DFT results

DFT-r2SCAN gives a 2D sheet of zirconium(IV) selenide (keeping the ZrS₂ lattice) an electron affinity of 5.2 eV.
DFT-PBEsol gives Cd₂HgS₂Te (P3m1) a formation energy of -0.4 eV per atom.